DFT results

Crystal & Space group & Functional & Result \\
\hline
Mn2(PO4)F & C2/c & r²SCAN+U & average self-force constant of Mn 142 N/m; average self-force constant of P 1008 N/m; average self-force constant of O 335 N/m; average self-force constant of F 81 N/m \\
Ba$_{3}$TeO$_{6}$ & R$\bar{3}$, no. 148 & r2SCAN meta-GGA & average self-force constant of Ba 109 N/m; average self-force constant of Te 661 N/m; average self-force constant of O 162 N/m \\
Ag$_{5}$Mg$_{3}$F$_{12}$ & P$\bar{6}$2m, no. 189 & r2SCAN meta-GGA & average self-force constant of Ag 60 N/m; average self-force constant of Mg 181 N/m; average self-force constant of F 83 N/m \\
LaAuSn & P6$_{3}$mc, no. 186 & r2SCAN meta-GGA & average self-force constant of La 90 N/m; average self-force constant of Au 66 N/m; average self-force constant of Sn 113 N/m \\
Sr$_{2}$LaSbO$_{6}$ & P2$_{1}$/c, no. 14 & r2SCAN meta-GGA & average self-force constant of Sr 104 N/m; average self-force constant of La 224 N/m; average self-force constant of Sb 558 N/m; average self-force constant of O 164 N/m \\
Ti3V2O9 & C2/c & r²SCAN+U & average self-force constant of Ti 295 N/m; average self-force constant of V 288 N/m; average self-force constant of O 208 N/m \\
LiPdAlF$_{6}$ & P$\bar{3}$1c, no. 163 & r2SCAN meta-GGA & average self-force constant of Li 64 N/m; average self-force constant of Pd 210 N/m; average self-force constant of Al 387 N/m; average self-force constant of F 144 N/m \\
BaAl$_{2}$O(BO$_{3}$)$_{2}$ & R32, no. 155 & r2SCAN meta-GGA & average self-force constant of Ba 100 N/m; average self-force constant of Al 479 N/m; average self-force constant of B 648 N/m; average self-force constant of O 365 N/m \\
ZnMoF$_{6}$ & R$\bar{3}$, no. 148 & r²SCAN+U & average self-force constant of Zn 165 N/m; average self-force constant of Mo 584 N/m; average self-force constant of F 119 N/m \\
Au$_{2}$InSbSe$_{4}$ & P1, no. 1 & r²SCAN+rVV10 & average self-force constant of Au 101 N/m; average self-force constant of In 126 N/m; average self-force constant of Sb 100 N/m; average self-force constant of Se 119 N/m \\
KPb$_{2}$Cl$_{5}$ & P2$_{1}$/c, no. 14 & r²SCAN+rVV10 & average self-force constant of K 26 N/m; average self-force constant of Pb 62 N/m; average self-force constant of Cl 45 N/m \\
CaAgP & P$\bar{6}$2m, no. 189 & r2SCAN meta-GGA & average self-force constant of Ca 88 N/m; average self-force constant of Ag 50 N/m; average self-force constant of P 99 N/m \\
AgNiAuO4 & Imma & r²SCAN+U & average self-force constant of Ag 81 N/m; average self-force constant of Ni 209 N/m; average self-force constant of Au 579 N/m; average self-force constant of O 170 N/m \\
Ga$_{2}$O(PO$_{4}$) & P$\bar{1}$, no. 2 & r2SCAN meta-GGA & average self-force constant of Ga 253 N/m; average self-force constant of P 1008 N/m; average self-force constant of O 336 N/m \\
CsW$_{3}$Br$_{3}$Cl$_{4}$ & P$\bar{3}$1c, no. 163 & r²SCAN+U+rVV10 & average self-force constant of Cs 20 N/m; average self-force constant of W 447 N/m; average self-force constant of Br 65 N/m; average self-force constant of Cl 105 N/m \\
Co$_{2}$MnSe$_{4}$ & C2/m, no. 12 & r2SCAN meta-GGA & average self-force constant of Co 172 N/m; average self-force constant of Mn 76 N/m; average self-force constant of Se 126 N/m \\
rosiaite-type CaSb$_{2}$O$_{6}$ & - & r2SCAN meta-GGA & average self-force constant of Ca 104 N/m; average self-force constant of Sb 611 N/m; average self-force constant of O 239 N/m \\
Mg$_{2}$Ga$_{2}$Se$_{4}$S & P$\bar{3}$m1, no. 164 & r²SCAN+rVV10 & average self-force constant of Mg 81 N/m; average self-force constant of Ga 160 N/m; average self-force constant of Se 130 N/m; average self-force constant of S 82 N/m \\
Bi2MgHfO6 & P21/c & r2SCAN meta-GGA & average self-force constant of Bi 179 N/m; average self-force constant of Mg 135 N/m; average self-force constant of Hf 333 N/m; average self-force constant of O 149 N/m \\
Ag$_{3}$Zr$_{2}$F$_{14}$ & P$\bar{1}$, no. 2 & r2SCAN meta-GGA & average self-force constant of Ag 211 N/m; average self-force constant of Zr 430 N/m; average self-force constant of F 114 N/m \\
K$_{3}$NaTh$_{2}$O$_{6}$ & C2/c, no. 15 & r2SCAN meta-GGA & average self-force constant of K 46 N/m; average self-force constant of Na 35 N/m; average self-force constant of Th 331 N/m; average self-force constant of O 110 N/m \\
CuCrSbO$_{6}$ & P4$_{2}$nm, no. 102 & r²SCAN+U & average self-force constant of Cu 272 N/m; average self-force constant of Cr 356 N/m; average self-force constant of Sb 494 N/m; average self-force constant of O 231 N/m \\
K$_{3}$GeO$_{3}$(NH$_{2}$) & P$\bar{1}$, no. 2 & r2SCAN meta-GGA & average self-force constant of K 47 N/m; average self-force constant of Ge 565 N/m; average self-force constant of O 190 N/m; average self-force constant of N 570 N/m; average self-force constant of H 247 N/m \\
Cr(N$_{2}$H$_{5}$)$_{2}$(SO$_{4}$)$_{2}$ & P$\bar{1}$, no. 2 & r²SCAN+rVV10 & average self-force constant of Cr 223 N/m; average self-force constant of N 893 N/m; average self-force constant of H 260 N/m; average self-force constant of S 1206 N/m; average self-force constant of O 348 N/m \\
Be$_{2}$(AsO$_{4}$)(OH)·2H$_{2}$O & P2$_{1}$/c, no. 14 & r²SCAN+rVV10 & average self-force constant of Be 276 N/m; average self-force constant of H 247 N/m; average self-force constant of As 853 N/m; average self-force constant of O 411 N/m \\
olivine-type LiLuSiO$_{4}$ & - & r2SCAN meta-GGA & average self-force constant of Li 40 N/m; average self-force constant of Lu 266 N/m; average self-force constant of Si 742 N/m; average self-force constant of O 283 N/m \\
Rb2Li14Pb3O14 & Immm & r2SCAN meta-GGA & average self-force constant of Rb 35 N/m; average self-force constant of Li 87 N/m; average self-force constant of Pb 355 N/m; average self-force constant of O 149 N/m \\
Rb$_{2}$NaAlAs$_{2}$ & Ibam, no. 72 & r²SCAN+rVV10 & average self-force constant of Rb 29 N/m; average self-force constant of Na 45 N/m; average self-force constant of Al 123 N/m; average self-force constant of As 95 N/m \\
TbPO$_{4}$ & I4$_{1}$/amd, no. 141 & r2SCAN meta-GGA & average self-force constant of Tb 263 N/m; average self-force constant of P 1008 N/m; average self-force constant of O 342 N/m \\
ordered Rb0.5K0.5NO3 & #15 & r2SCAN meta-GGA & average self-force constant of Rb 35 N/m; average self-force constant of K 40 N/m; average self-force constant of N 937 N/m; average self-force constant of O 369 N/m \\
CoAs2 & P21/c & r2SCAN meta-GGA & average self-force constant of Co 242 N/m; average self-force constant of As 194 N/m \\
Ba$_{2}$SrFe$_{2}$O$_{6}$ & I4/mmm, no. 139 & r²SCAN+U & average self-force constant of Ba 118 N/m; average self-force constant of Sr 130 N/m; average self-force constant of Fe 250 N/m; average self-force constant of O 135 N/m \\